At the PBEsol level, ordered MgS0.2Se0.2Te0.6 (#160) (-1.6% uniaxial strain along [0001]) shows an energy relative to the unstrained structure of 1.212 meV atom⁻¹ and an axial stress under uniaxial loading (tensile positive) of -0.813 GPa.
At the r2SCAN level, rubidium hexafluoronickelate(IV) (#225) shows a wavenumber of the lowest-lying optical phonon at the Brillouin zone centre (negative if imaginary) of 88.50 cm-1, an average lattice thermal conductivity at room temperature of 1.478 W m⁻¹ K⁻¹ and a Tr(κL)/3 at room temperature with zero isotopic mass variance of 1.482 W m⁻¹ K⁻¹.
At the MACE-MPA-0 (machine-learned potential) level, ordered ZnS0.5Se0.5 (#115) shows a V/N of 21.9 Å³/atom.
According to PET-OMat-S (machine-learned potential), ZnZrRuRh (#216) has a V/N of 15.6 Å³/atom.
According to MVS, RbIrS2 (#160) has an orientationally averaged effective hole mass (harmonic average) of 1.127 m_0.
At the LAK level, Zr3Ti6CN2 (#12) shows an electronic DOS in a window of about ±0.4 eV centered on the Fermi energy of 0.609 states/eV per atom.
According to HSE06, trigonal BaSi2 (P-3m1) (-1.5% biaxial strain in the (10-10) plane) has a wavenumber of the lowest-lying optical phonon at the Brillouin zone centre (negative if imaginary) of 145.5 cm-1.
At the MS-PBEl level, Ag2LuGaSe2Te2 (#5) shows a V/N of 30.3 Å³/atom.
According to r2SCAN, Sc6Co3RuNi2 (#107) has a net magnetic moment μ of 0.10 Bohr magnetons per atom.
At the LDA+SOC level, cubic AlPt3 shows an electronic DOS in a window of about ±0.2 eV centered on the Fermi energy of 0.652 states/eV per atom and a mean carrier speed at the Fermi energy of 3.522 10⁵ m/s.
At the PET-OMat-S (machine-learned potential) level, Ce3Tl3Se2STe3 (Cm) shows a ΔEf of -1.20 eV atom⁻¹.
At the MACE-MPA-0+D3(BJ) (machine-learned potential) level, SrMg7O8 (P3m1) (remark: without LO-TO splitting) shows a highest phonon wavenumber at q = 0 (without LO–TO splitting) of 571 cm-1.